Crystal; System; Method; Remark; Result
gas-phase reaction SiH3Br → SiH2Br + H; -; PBE0-D3(BJ); -; "bond dissociation enthalpy, ΔH_298 360.2 kJ/mol; entropy change of the reaction at 298 K and 1 bar 126 J/(mol K)"
gas-phase reaction ZrF2(OH)2 → ZrF2(OH) + OH; -; CCSD(T)//PBE0-D3(BJ); not checked against measurements; bond dissociation enthalpy, ΔH_298 533.7 kJ/mol
gas-phase reaction SiF4 → SiF3 + F; -; ωB97M(2)//PBE0-D3(BJ); -; bond dissociation enthalpy, ΔH_298 675.5 kJ/mol
the gas-phase reaction Si(CH2Ph)(NMe2)3 → Si(NMe2)3 + CH2Ph; -; r2SCAN-D4//PBE0-D3(BJ); -; bond dissociation enthalpy, ΔH_298 296.5 kJ/mol
the gas-phase reaction Ga(MeCp)3 → Ga(MeCp)2 + MeCp; -; r2SCAN-D4//PBE0-D3(BJ); not checked against measurements; bond dissociation enthalpy, ΔH_298 224.5 kJ/mol
the gas-phase reaction RhCp(CO)(NCMe) → RhCp(NCMe) + CO; NCMe: acetonitrile; ωB97M(2)//PBE0-D3(BJ); not checked against measurements; bond dissociation enthalpy, ΔH_298 231.9 kJ/mol
the gas-phase reaction MnBr3 → MnBr2 + Br; -; CCSD(T)//PBE0-D3(BJ); a large T1 diagnostic; bond dissociation enthalpy, ΔH_298 104.3 kJ/mol
gas-phase reaction Zr(CH2Ph)(NMe2)3 → Zr(NMe2)3 + CH2Ph; -; ωB97M-V//PBE0-D3(BJ); not checked against measurements; "bond dissociation enthalpy, ΔH_298 283.3 kJ/mol; ΔGr at 298 K and 1 bar 227 kJ/mol; ΔGr at 500 K and 1 bar 186 kJ/mol; ΔGr at 700 K and 1 bar 145 kJ/mol"
gas-phase reaction Y(MeCp)3 → Y(MeCp)2 + MeCp; -; PBE0-D3(BJ); not checked against measurements; "bond dissociation enthalpy, ΔH_298 375.5 kJ/mol; entropy change of the reaction at 298 K and 1 bar 212 J/(mol K)"
the gas-phase reaction Sc(allyl)3 → Sc(allyl)2 + allyl; -; CCSD(T)//PBE0-D3(BJ); "not checked against measurements; the program warned about an electronic state"; bond dissociation enthalpy, ΔH_298 304.0 kJ/mol
gas-phase reaction HfCpCl3 → HfCl3 + Cp; -; PBE0-D3(BJ); not checked against measurements; "bond dissociation enthalpy, ΔH_298 425.3 kJ/mol; entropy change of the reaction at 298 K and 1 bar 214 J/(mol K)"
gas-phase reaction PCl2I → PCl2 + I; -; ωB97M-V//PBE0-D3(BJ); -; "bond dissociation enthalpy, ΔH_298 177.8 kJ/mol; ΔGr at 298 K and 1 bar 140 kJ/mol; ΔGr at 500 K and 1 bar 114 kJ/mol; ΔGr at 700 K and 1 bar 89 kJ/mol"
gas-phase reaction Sn(NMe2)2 → Sn(NMe2) + NMe2; -; ωB97M-V//PBE0-D3(BJ) in PySCF; not checked against measurements; bond dissociation enthalpy, ΔH_298 245.7 kJ/mol
gas-phase reaction GeH3(hmds) → GeH3 + hmds; hmds: bis(trimethylsilyl)amido; PBE0-D3(BJ); not checked against measurements; "bond dissociation enthalpy, ΔH_298 357.4 kJ/mol; entropy change of the reaction at 298 K and 1 bar 190 J/(mol K)"
gas-phase reaction InH3(C2H4) → InH3 + C2H4; -; ωB97M-V//PBE0-D3(BJ); this method missed its lab check; "bond dissociation enthalpy, ΔH_298 33.1 kJ/mol; ΔGr at 298 K and 1 bar 0.0 kJ/mol; ΔGr at 500 K and 1 bar -22 kJ/mol; ΔGr at 700 K and 1 bar -44 kJ/mol"
the gas-phase reaction GaF3(SMe2) → GaF3 + Me2S; -; ωB97M-V//PBE0-D3(BJ); this method missed its lab check; "bond dissociation enthalpy, ΔH_298 126.6 kJ/mol; ΔGr at 298 K and 1 bar 83 kJ/mol; ΔGr at 500 K and 1 bar 52 kJ/mol; ΔGr at 700 K and 1 bar 21 kJ/mol"
gas-phase reaction MoCl5(py) → MoCl5 + pyridine; py: pyridine; CCSD(T)//PBE0-D3(BJ); -; bond dissociation enthalpy, ΔH_298 113.2 kJ/mol
the gas-phase reaction Fe(CO)4(PEt3) → Fe(CO)4 + PEt3; -; r2SCAN-D4//PBE0-D3(BJ); "this method missed its lab check; a ground state's spin is unsure"; bond dissociation enthalpy, ΔH_298 235.2 kJ/mol
gas-phase reaction Pd(EtCp)2 → Pd(EtCp) + EtCp; -; r2SCAN-D4//PBE0-D3(BJ); "not checked against measurements; a ground state's spin is unsure"; bond dissociation enthalpy, ΔH_298 259.5 kJ/mol
gas-phase reaction La(C5Me5)3 → La(C5Me5)2 + C5Me5; -; ωB97M(2)//PBE0-D3(BJ); "not checked against measurements; the functionals disagree widely"; bond dissociation enthalpy, ΔH_298 303.4 kJ/mol
gas-phase reaction SiCl3(NMe2) → SiCl3 + NMe2; -; r2SCAN-D4//PBE0-D3(BJ); not checked against measurements; bond dissociation enthalpy, ΔH_298 367.9 kJ/mol
gas-phase reaction TaEt → Ta + Et; -; ωB97M-V//PBE0-D3(BJ); spin-orbit coupling is treated only roughly; "bond dissociation enthalpy, ΔH_298 185.3 kJ/mol; ΔGr at 298 K and 1 bar 152 kJ/mol; ΔGr at 500 K and 1 bar 129 kJ/mol; ΔGr at 700 K and 1 bar 106 kJ/mol"
gas-phase reaction InHF2 → InHF + F; -; PBE0-D3(BJ); not checked against measurements; "bond dissociation enthalpy, ΔH_298 450.2 kJ/mol; entropy change of the reaction at 298 K and 1 bar 136 J/(mol K)"
gas-phase reaction BiMe2(OSiMe3) → BiMe2 + OSiMe3; -; r2SCAN-D4//PBE0-D3(BJ); not checked against measurements; bond dissociation enthalpy, ΔH_298 306.4 kJ/mol